Calculations on an O atom (neighbours Ga at 1.88 Å (which has 4 O), In at 2.14 Å (5 O), In at 2.19 Å (5 O)) in amorphous InGaZnO₄ with a low mass density of 4.75 g cm⁻³ (defect-free, melt-quenched sample 4, broadened by 1 eV, energy scale aligned to the experimental peak of ZnO) with LAK with a full core hole on r2SCAN geometries (remark: such values missed their lab check; a learned potential made the glass) yield an E_peak (O K-edge XAS, peak 5 of 5) of 545.2 eV.

Calculations on an O atom (neighbours Ga at 1.88 Å (which has 4 O), In at 2.05 Å (5 O), In at 2.06 Å (5 O); 2.43 Å from the defect) at an O vacancy (charge 0; the missing O was bonded to 3 In and 1 Zn; nearest metals Zn at 1.8 Å, In at 2.1 Å, In at 2.6 Å, In at 2.7 Å and Ga at 3.1 Å) in In-Ga-Zn oxide (amorphous, 4:2:3 metal atomic ratio) (1 eV smearing, energy calibration from the experimental ZnO peak position) with LAK with a full core hole on r2SCAN geometries (remark: such values missed their lab check; a learned potential made the glass) yield an E_peak (O K-edge XAS, peak 5 of 5) of 543.0 eV.

With r2SCAN with half a core hole, we obtain for an O atom (neighbours Zn at 1.89 Å (which has 4 O), In at 2.03 Å (6 O), In at 2.18 Å (5 O)) in In-Ga-Zn oxide (amorphous, 1:3:2 metal atomic ratio) (defect-free, melt-quenched sample 1, broadened by 1 eV, energy scale aligned to the experimental peak of ZnO) (remark: such values missed their lab check; a learned potential made the glass) an E_peak (O K-edge XAS, peak 5 of 5) of 547.1 eV.

Calculations on an O atom (of a hydroxyl; neighbours In at 2.12 Å (which has 6 O), In at 2.31 Å (6 O); H at 0.967 Å; 0.97 Å from the defect) at interstitial H (charge +1; as a hydroxyl; nearest metals In at 2.7 Å, Ga at 2.9 Å, In at 2.9 Å, Ga at 3.2 Å and Ga at 3.3 Å) in In-Ga-Zn oxide (amorphous, 1:2:1 metal atomic ratio) (1 eV smearing, energy calibration from the experimental ZnO peak position) with r2SCAN with half a core hole (remark: such values missed their lab check; a learned potential made the glass; includes a lasting rearrangement of the glass) yield an E_peak (O K-edge XAS, peak 5 of 5) of 546.4 eV.